First-principles data

[DFT (r2SCAN)] hexagonal YAgZn₄ (P6/mmm): C11 = 159 GPa, C12 = 57.8 GPa, C13 = 62.3 GPa, C33 = 97.7 GPa, C44 = 33.3 GPa
[r²SCAN+U] trigonal SrMnCr₂O₈ (P3̄m1): C11 = 115 GPa, C12 = 59.1 GPa, C13 = 43.6 GPa, C33 = 88.0 GPa, C44 = 21.3 GPa, C14 = 13.3 GPa
[r²SCAN+rVV10] monoclinic TaS₃ (P2₁/m): C46 = -0.2 GPa
[DFT (r2SCAN)] orthorhombic BaO₃ (Aea2): C44 = 11.4 GPa, C55 = 19.6 GPa, C66 = 23.0 GPa
[DFT (r2SCAN)] tetragonal RbReO₄ (I4₁/a): C16 = -3.5 GPa
[DFT (r2SCAN)] monoclinic Ba₂Yb(BO₃)₂Cl (P2₁/m): C44 = 29.2 GPa, C55 = 27.7 GPa, C66 = 42.5 GPa, C15 = -12.3 GPa, C25 = -9.6 GPa, C35 = -7.5 GPa
[DFT (r2SCAN)] orthorhombic HgZnS₂ (Pna2₁): C44 = 20.2 GPa, C55 = 19.5 GPa, C66 = 22.8 GPa
[DFT (r2SCAN)] orthorhombic NiRu₅ (Amm2): C11 = 626 GPa, C12 = 184 GPa, C13 = 178 GPa, C22 = 555 GPa, C23 = 205 GPa, C33 = 553 GPa